DFT results

Ni at the Σ5 [001] symmetric tilt grain boundary with (310) boundary plane in fcc Cu, substituted for Cu, areal solute concentration 1.24 atoms/nm² by PBEsol + Landauer transport (remark: the same calculation in r2SCAN missed its lab check on pure metals' clean boundaries; the solute hardly binds there; the solute's site lies off the boundary plane) → additional specific resistance due to the solute 0.017 fΩ m², specific resistance 0.169 fΩ m², mean electron reflectance 16.2 %, Landauer G/A 0.9609 ×10¹⁵ S/m²
magnesium on the Ru sublattice at the Σ3 (112)[1-10] symmetric tilt grain boundary in RuAl with the CsCl structure, GB solute coverage = 4.59 atoms nm⁻² by PBEsol + Landauer transport (remark: the same calculation in r2SCAN missed its lab check on pure metals' clean boundaries; the solute changed the boundary's structure; may not be converged) → additional specific resistance due to the solute 1.21 fΩ m², specific resistance 1.84 fΩ m², mean electron reflectance 71.5 %, Landauer G/A 0.3894 ×10¹⁵ S/m²
interstitial C impurity in the Σ23 (5 -14 3)/(-5 -13 6) asymmetric boundary of bcc Mo, misorientation angle 40.5°, stability rank 8 (of 82 sites, from the most stable down) by ML interatomic potential, 0.66 solute atoms per nm² of area by r2SCAN + Landauer transport (remark: this method missed its lab check on pure metals' clean boundaries) → additional specific resistance due to the solute 0.076 fΩ m², specific resistance 1.00 fΩ m², R̄ (incident from (5 -14 3) grain) 55.4 %, R̄ (incident from (-5 -13 6) grain) 54.7 %, Landauer G/A 0.5479 ×10¹⁵ S/m²
N-decorated (11-22)[1-100] symmetric tilt grain boundary in hcp Ru, interstitial solute, 1.06×10¹⁴ atoms/cm² by PBEsol + Landauer transport (remark: the same calculation in r2SCAN missed its lab check on pure metals' clean boundaries; may not be converged) → additional specific resistance due to the solute 0.049 fΩ m², specific resistance 0.442 fΩ m², mean electron reflectance 42.5 %, Landauer G/A 0.9610 ×10¹⁵ S/m²
P at the Σ3(112)[1-10] symmetric tilt GB in fcc Rh, interstitial solute, 2.83×10¹⁴ atoms/cm² by r2SCAN + Landauer transport (remark: this method missed its lab check on pure metals' clean boundaries; may not be converged) → additional specific resistance due to the solute -0.013 fΩ m², specific resistance 0.354 fΩ m², mean electron reflectance 45.0 %, Landauer G/A 1.271 ×10¹⁵ S/m²
Cl substituting for Sc at the Σ5 (310)[001] symmetric tilt grain boundary in L12 Al3Sc, GB solute coverage = 0.95 atoms nm⁻² by LAK + Landauer transport (remark: the same calculation in r2SCAN missed its lab check on pure metals' clean boundaries; may not be converged) → additional specific resistance due to the solute 0.26 fΩ m², specific resistance 2.07 fΩ m², mean electron reflectance 54.5 %, Landauer G/A 0.2631 ×10¹⁵ S/m²
Al substituting for Si at the Σ5 (310)[001] symmetric tilt grain boundary in fluorite CoSi2, 1.12 solute atoms per nm² by LAK + Landauer transport (remark: the same calculation in r2SCAN missed its lab check on pure metals' clean boundaries; a lower structure may exist; may not be converged) → additional specific resistance due to the solute -0.010 fΩ m², specific resistance 2.46 fΩ m², mean electron reflectance 65.9 %, Landauer G/A 0.2682 ×10¹⁵ S/m²
NiAl (CsCl structure) Σ3 (111)[1-10] STGB containing interstitial H, GB solute coverage = 3.52 atoms nm⁻² by PBEsol + Landauer transport (remark: the same calculation in r2SCAN missed its lab check on pure metals' clean boundaries; may not be converged) → additional specific resistance due to the solute 0.024 fΩ m², specific resistance 0.703 fΩ m², mean electron reflectance 43.3 %, Landauer G/A 0.6151 ×10¹⁵ S/m²
interstitial H at the (011) twin boundary in C54 TiSi2, 0.88 solute atoms per nm², with a the shortest axis and c the longest by r2SCAN + Landauer transport (remark: this method missed its lab check on pure metals' clean boundaries) → additional specific resistance due to the solute -0.031 fΩ m², specific resistance 0.792 fΩ m², mean electron reflectance 32.6 %, Landauer G/A 0.4121 ×10¹⁵ S/m²
W at the Σ11 (113) symmetric tilt boundary about [1-10] in fcc Ir, substituted for Ir, areal solute concentration 8.16 atoms/nm² by r2SCAN + Landauer transport (remark: this method missed its lab check on pure metals' clean boundaries; may not be converged) → additional specific resistance due to the solute 0.559 fΩ m², specific resistance 0.844 fΩ m², mean electron reflectance 63.2 %, Landauer G/A 0.7490 ×10¹⁵ S/m²